First-principles data

Calculations on the band of the rock of CH3 bonded to Si (mixed with the antisymmetric Si-C stretch of CH3 bonded to Si; the 3rd highest in wavenumber of 3 such; 2 modes per cell) at the reacting site before the step O-SiMe3* + Si2Cl6 → O-Si(SiCl3)Cl2* + SiMe3Cl (earlier: SiMe3(NMe2) binds at O-H and loses NMe2 as HNMe2; SiCl3 = trichlorosilyl) on α-cristobalite SiO2(101) with a single-silanol density of 4.9 nm⁻² (A_cell = 1.6 nm²) with GGA-PBEsol (remark: such values missed their lab check in r2SCAN+rVV10; less sure, as it couples to atoms that were held) yield an intensity-weighted ⟨ν̃_harm⟩ of 641 cm⁻¹.
With r2SCAN+rVV10, we obtain for the band of the antisymmetric Si-N stretch of NH bonded to two Si (2 modes per cell) at the reacting site before the step N-H* + MoF6 → N-MoF5* + HF on (0001) face of beta-Si3N4 carrying 6.0 NH2 sites and 6.0 NH sites per nm² (A_cell = 1.5 nm²) (remark: such values missed their lab check in r2SCAN+rVV10; other bonds also changed, which the equation doesn't show; less sure, as it couples to atoms that were held) an intensity-weighted ⟨ν̃_harm⟩ of 946 cm⁻¹.